Simulation summary

Task: estimate the ωB97M-V//ωB97X-D3(BJ) result for gaseous ZnEt2(thf) (name: diethyl(tetrahydrofuran)zinc).
Answer: C 2p character of the orbital vacated on vertical ionization 79 %, H 1s character of the orbital vacated on vertical ionization 10 %, C 2s character of the orbital vacated on vertical ionization 6 %, ionized-orbital character not attributable to occupied free-atom shells (vertical ionization) 5 % and r.m.s. radius of the orbital that loses an electron on vertical ionisation 2.3 Å

Q: What does ωB97M-V//ωB97X-D3(BJ) give for gaseous Si(allyl)F3 (name: (allyl)trifluorosilane)?
A: The C 2p character of the orbital vacated on vertical ionization is 89 % and the r.m.s. radius of the orbital that loses an electron on vertical ionisation is 1.6 Å.

Task: estimate the ωB97M-V//ωB97X-D3(BJ) result for gaseous AlCpH2 (name: (cyclopentadienyl)dihydridoaluminium).
Answer: C 2p character of the orbital vacated on vertical ionization 64 %, H 1s character of the orbital vacated on vertical ionization 31 % and r.m.s. radius of the orbital that loses an electron on vertical ionisation 2.1 Å

Task: estimate the ωB97M-V//ωB97X-D3(BJ) result for gaseous nPr (name: propyl radical).
Answer: C 2p character of the orbital vacated on vertical ionization 88 %, H 1s character of the orbital vacated on vertical ionization 11 % and r.m.s. radius of the orbital that loses an electron on vertical ionisation 1.4 Å

Q: What does ωB97M-V//ωB97X-D3(BJ) give for gaseous HfCp2(OH)2 (name: bis(cyclopentadienyl)dihydroxohafnium)?
A: The C 2p character of the orbital vacated on vertical ionization is 83 %, the O 2p character of the orbital vacated on vertical ionization is 8 %, the Hf 5d character of the orbital vacated on vertical ionization is 6 % and the r.m.s. radius of the orbital that loses an electron on vertical ionisation is 2.6 Å.

Task: estimate the ωB97M-V//ωB97X-D3(BJ) result for gaseous BMe3(PH3) (name: trimethyl(phosphine)boron).
Answer: C 2p character of the orbital vacated on vertical ionization 56 %, H 1s character of the orbital vacated on vertical ionization 16 %, B 2p character of the orbital vacated on vertical ionization 16 %, P 3p character of the orbital vacated on vertical ionization 6 % and r.m.s. radius of the orbital that loses an electron on vertical ionisation 1.9 Å

Q: What does ωB97M-V//ωB97X-D3(BJ) give for gaseous C2F3Br (name: bromotrifluoroethylene)?
A: The C 2p character of the orbital vacated on vertical ionization is 44 %, the Br 4p character of the orbital vacated on vertical ionization is 28 %, the F 2p character of the orbital vacated on vertical ionization is 21 %, the ionized-orbital character not attributable to occupied free-atom shells (vertical ionization) is 6 % and the r.m.s. radius of the orbital that loses an electron on vertical ionisation is 1.7 Å.

Q: What does ωB97M-V//ωB97X-D3(BJ) give for gaseous Si(allyl)H3 (name: (allyl)silane)?
A: The C 2p character of the orbital vacated on vertical ionization is 86 %, the Si 3p character of the orbital vacated on vertical ionization is 6 %, the H 1s character of the orbital vacated on vertical ionization is 6 % and the r.m.s. radius of the orbital that loses an electron on vertical ionisation is 1.7 Å.

Q: What does ωB97M-V//ωB97X-D3(BJ) give for gaseous HfMe4 (name: tetramethylhafnium)?
A: The C 2p character of the orbital vacated on vertical ionization is 71 %, the Hf 5d character of the orbital vacated on vertical ionization is 18 %, the H 1s character of the orbital vacated on vertical ionization is 4 % and the r.m.s. radius of the orbital that loses an electron on vertical ionisation is 1.9 Å.

Q: What does ωB97M-V//ωB97X-D3(BJ) give for gaseous HfCl4(py) (name: tetrachloro(pyridine)hafnium)?
A: The C 2p character of the orbital vacated on vertical ionization is 88 %, the Cl 3p character of the orbital vacated on vertical ionization is 10 % and the r.m.s. radius of the orbital that loses an electron on vertical ionisation is 2.1 Å.

Task: estimate the ωB97M-V//ωB97X-D3(BJ) result for gaseous SiH3CH2SiH2Me (name: 1,3-disilabutane).
Answer: C 2p character of the orbital vacated on vertical ionization 46 %, Si 3p character of the orbital vacated on vertical ionization 27 %, H 1s character of the orbital vacated on vertical ionization 25 % and r.m.s. radius of the orbital that loses an electron on vertical ionisation 2.0 Å

Q: What does ωB97M-V//ωB97X-D3(BJ) give for gaseous AlCl2(OSiMe3) (name: dichloro(trimethylsiloxo)aluminium)?
A: The C 2p character of the orbital vacated on vertical ionization is 56 %, the O 2p character of the orbital vacated on vertical ionization is 20 %, the Si 3p character of the orbital vacated on vertical ionization is 9 %, the H 1s character of the orbital vacated on vertical ionization is 6 % and the r.m.s. radius of the orbital that loses an electron on vertical ionisation is 2.0 Å.